At the LAK on r²SCAN geometries level, an O atom (neighbours Ga at 1.84 Å (which has 4 O), Ga at 1.91 Å (5 O), Zn at 2.09 Å (4 O), In at 2.65 Å (6 O); 2.54 Å from the defect) at interstitial H (charge -1; as H on metal; nearest metals Zn at 1.8 Å, Zn at 2.0 Å, Ga at 2.0 Å, Ga at 2.8 Å and Zn at 3.1 Å) in InGaZnO₄ quenched into the amorphous state at 3 K ps⁻¹ (remark: such values missed their lab check; a learned potential made the glass; usually not the lowest form at this charge) shows an oxygen-17 quadrupolar coupling C_Q of -3.18 MHz and an asymmetry η_Q of the quadrupole coupling tensor of 0.74.